First-principles data

At the r2SCAN meta-GGA level, an O atom (bonded to 1 In, 1 Ga and 1 Zn; 3.16 Å from the defect) at an O vacancy holding one H (charge -1; as H on metal; the missing O was bonded to 2 In and 1 Zn; nearest metals In at 2.1 Å, In at 2.1 Å, Zn at 2.2 Å, Zn at 2.7 Å and Zn at 3.6 Å) in InGaZnO4 (amorphous, low density, 4.75 g/cm³) (remark: such values missed their lab check; a learned potential made the glass; metals trap two of the electrons, and in HSE06 such forms are almost never as stable as charge +1) shows a quadrupole coupling C_Q of ¹⁷O of 5.32 MHz and a field-gradient asymmetry η of 0.38. At the r2SCAN+rVV10 level, the reaction O-H* + Hf(NMe2)4 → O-Hf(NMe2)3* + HNMe2 (Hf(NMe2)4 = tetrakis(dimethylamido)hafnium) at a full inhibitor layer of hexamethyldisilazane (bound by SiMe3(NHSiMe3) + H* → SiC3H9* + SiC3H11N; 2.5 per nm²) on amorphous HfO2 with 6.7 OH/nm² (A = 1.19 nm² per cell) (remark: not checked against measurements; a surface atom is drawn up, over an unknown barrier; one patch of a glass that a learned potential made) shows a reaction energy (from the separated reactants to the adsorbed products) of -0.55 eV and a reaction energy (from the separated reactants to the separated products) of -0.04 eV. At the RPBE//r2SCAN+rVV10 level, an inhibitor layer of aniline (bound by aniline → C6H6N* + ½ H2) on clean molybdenum (110) surface (A = 1.54 nm² per cell) (remark: r2SCAN+rVV10 missed its lab check on layers' densities and losses) shows a saturation coverage (until sites run out or further molecules gain over 2.0 eV less than the first) of 3.3 molecules per nm². At the transition-state theory on HSE06-D3(BJ)//r2SCAN+rVV10 level, the etch step (*O)3Si(OH) + HF(g) + HF(g) → (*O)2SiF(OH) + *OH + HF(g) (HF breaking the Si-O back bond, with a second HF as the proton's relay) on amorphous SiO2 with 1.4 free OH per nm² (at the Si that starts bonded to O at 1.62, O at 1.63, O at 1.65 and O at 1.66 Å, whose 1.66 Å bond breaks, 1.45 nm² cell) (remark: r2SCAN+rVV10 missed its lab check on barriers; a higher saddle may lie on the way; a lower adsorbed state, with the proton already passed, may exist; one patch of a glass that a learned potential made; one site of one small amorphous model; the surface is metastable, as it has a lower form) shows a log10 of the rate constant of crossing the barrier in s⁻¹ (from the adsorbed state, 25 °C) of -2.5, a log10 of the rate constant of crossing the barrier in s⁻¹ (from the adsorbed state, 250 °C) of 4.1 and a log10 of the rate constant of crossing the barrier in s⁻¹ (from the adsorbed state, 600 °C) of 7.5. At the rev-vdW-DF2 level, the N_Si defect in the topmost plane of the Si-terminated (10-12) surface of NbSi2 (N shifts off the site during geometry optimization) (remark: this method missed its lab check on pure metals) shows a substitution energy (N taken from gaseous NH3 minus 3/2 H2, Si returned to solid Si) of 1.12 eV and a segregation energy (from the like site 4.1 Å deep, negative if this site is favored) of -1.88 eV. According to r2SCAN+rVV10, wurtzite AlN with 6.25% Mg and 2.08% Mo on the cation sublattice (single-domain, fully relaxed Al44Mg3MoN48 supercell, one special quasi-random structure) (remark: this method missed its lab check) has a piezoelectric constant d33 of 6.6 pm/V, a piezoelectric constant d31 of -2.5 pm/V, a piezoelectric constant d15 of -2.6 pm/V and a piezoelectric constant d33,f of a clamped film (along c) of 4.95 pm/V. According to harmonic transition-state theory on r2SCAN+rVV10//rev-vdW-DF2, the reaction CH3C* → CH3* + C* on N-terminated ε-TaN(10-11) (remark: the same calculation in rev-vdW-DF2 missed its lab check on barriers) has a log10 of the forward rate constant in s⁻¹ (200 °C) of -6.0, a log10 of the forward rate constant in s⁻¹ (300 °C) of -2.7, a log10 of the forward rate constant in s⁻¹ (400 °C) of -0.3 and a log10 of the backward rate constant in s⁻¹ (300 °C, per site at unit coverages) of 1.6. According to rev-vdW-DF2//r2SCAN+rVV10, the reaction [C2H3O2]* + HfCl4 → Cl* + [C2H3O2]HfCl3* at a full inhibitor layer of acetic acid (bound by AcOH → C2H3O2* + ½ H2; 6.8 per nm²), less one molecule per cell, on clean cobalt (0001) surface (A = 1.47 nm² per cell) (remark: not checked against measurements) has a reaction energy (from the separated reactants to the adsorbed products) of -2.03 eV. At the BEEF-vdW on rev-vdW-DF2 geometries level, an ordered monolayer of the carboxylic acid C12H22O2 (R-COOH → RCOO* + ½ H2, R = undec-10-enyl) on bare Cu(111) (3.64 molecules per nm², 1 per cell) (remark: this kind of calculation missed its lab check; such changes were mostly too negative) shows a change in work function on coating of -0.53 eV. According to RPBE-D3//r2SCAN+rVV10, AlCl3 on m-ZrO2(-111) bearing 2.3 singly coordinated OH, 2.3 bridging OH and 2.3 molecular H2O per nm² (adsorbed as the whole molecule, 0.75 per square nanometre) (remark: not checked against measurements; distant slab atoms move, so it may depend on the cell's size; a bond of the surface opens) has an adsorption energy (against half a free Al2Cl6 molecule) of -2.11 eV. According to r2SCAN ΔSCF, an O atom (neighbours In at 2.06 Å (which has 6 O), In at 2.09 Å (5 O), In at 2.09 Å (5 O); 2.43 Å from the defect) at an O vacancy holding two H (charge 0; as two H on metals; the missing O was bonded to 4 In; nearest metals In at 1.8 Å, In at 2.4 Å, In at 2.5 Å, In at 3.1 Å and In at 3.7 Å) in In2O3 in the amorphous state (remark: not checked against measurements; a learned potential made the glass) has a core-level O 1s binding-energy shift (relative to its element's mean in the defect-free film) of -0.15 eV. At the DFT-LDA level, anatase TiO2:In,Sb (2 In and 2 Sb at Ti sites, 8-formula-unit cell) (energetically most favorable arrangement found, stress-free cell (P2221), referred to ideal anatase axes with a ≤ b, mechanically clamped single-domain response at 0 K) (remark: the same calculation in r2SCAN+rVV10 missed its lab check) shows a permittivity between fields of ±1 MV/cm (along b) of 19.5, a polarization induced by 1 MV/cm (along b) of 1.64 μC/cm² and an energy density stored at 1 MV/cm (along b) of 0.82 J/cm³.